Computed values

Crystal, Symmetry, Case, Theory, Remark, Result
Ba3Tl2O, Cmcm, -, r2SCAN+rVV10, -, formation energy -1.23 eV per atom
Bi3LaNi4O12(11-2) slab, "P1, #1", -, r2SCAN+U+rVV10, may be polar, surface energy 1.35 J/m²
Nb3O24Sc11, "P1, #1", -, HSE06, -, calculated band gap 4.80 eV
Rb16Li8Al8H47Cl, P1, -, r2SCANh, -, calculated band gap 3.70 eV
Al6O12Sr4Te, "I-43m, #217", -, r2SCAN, -, calculated band gap 3.28 eV
MgGa2SiN4, Pmn21, -, "the study of doping limits (r2SCAN, against HSE06's band edges)", -, p-type doping limit above the valence-band top 1.65 eV; n-type doping limit below the conduction-band bottom 0.66 eV
C-type Dy2O3, -, Br_O defect, the study of a defect in HSE06 (with r2SCAN's lattice and size correction), 4f levels left out, "defect's donor level by HSE06, below the conduction-band bottom 0.71 eV; defect's acceptor level by HSE06, above the valence-band top 5.41 eV; defect's deepest level by HSE06, from the nearer band edge 0.71 eV"
Cu2GeO3, "Cc, #9", O_i defect, "the study of a defect (r2SCAN, against HSE06's band edges)", -, "defect's formation energy in mid-gap, under the growth that favours it 0.10 eV; interstitial's formation energy in mid-gap, from its element -1.44 eV"
CoNi5Y2, "R3m, #160", -, r2SCAN, the magnetic order is undecided, largest atomic moment 1.75 μB; magnetisation 0.23 T; size of the spin polarisation at Fermi level 45 %; lead of parallel spins over the best other order 4 meV per magnetic atom
trirutile CoO6Ta2, -, V_O^{×} defect, r2SCAN+U, -, change of the net moment by a vacancy 0.00 μB
Rh2Sn, "Pnma, #62", -, r2SCAN, the magnetic order is undecided, magnetic moment 0.11 μB per atom
Na2CdSiO4, Pc, -, HSE06, -, calculated band gap 4.18 eV
zinc-blende MgSe(110) slab, -, -, r2SCAN, -, semilocal ionisation energy 6.56 eV; semilocal electron affinity 3.25 eV
Cd2Ge2As3P, C2, -, DD-r2SCANH with spin-orbit coupling, -, calculated band gap 0.66 eV
Ca3SnTe4, "Cmmm, #65", -, r2SCAN+rVV10, -, magnetic moment 0.00 μB per atom
Ta7Ru6B8, P6/m, -, r2SCAN, -, density 13.34 g/cm³; energy above competing phases -14 meV/atom; cohesive energy 7.52 eV/atom; states at Fermi level 0.43 per eV per atom
Lu2Hf2O7, C2/m, interstitial C, "r2SCAN, against HSE06's band edges", -, "defect's donor level, below the conduction-band bottom 2.61 eV; defect's acceptor level, above the valence-band top 3.91 eV; defect's deepest level, from the nearer band edge 2.61 eV"
monoclinic O2Zr, "P21/c, #14", Pt_Zr defect, "r2SCAN, against HSE06's band edges", -, "defect's donor level, below the conduction-band bottom 4.17 eV; defect's acceptor level, above the valence-band top 2.93 eV; defect's deepest level, from the nearer band edge 2.27 eV"
Ca12Fe8Zr8SnSi3O48, I-4, -, r2SCAN+U, -, bulk modulus 124 GPa
AlGa2N3(100) slab, "Cmc21, #36", -, "HSE06, as a correction to r2SCAN+rVV10", -, ionisation energy by HSE06 6.68 eV; electron affinity by HSE06 at the most stable face 2.63 eV
GaO6TeY, "P-31c, #163", -, r2SCAN, -, density 5.76 g/cm³; energy above competing phases -17 meV/atom; cohesive energy 5.16 eV/atom
B2Ga2O7Sr, "Cmcm, #63", -, r2SCAN+rVV10, -, density 4.35 g/cm³; energy above competing phases 20 meV/atom; cohesive energy 5.99 eV/atom
CaF6Si, "Fm-3m, #225", -, r2SCAN, -, shear modulus 29 GPa; Young's modulus 77 GPa
GaHfPt, "P-62c, #190", -, r2SCAN, -, volume 17.2 Å³ per atom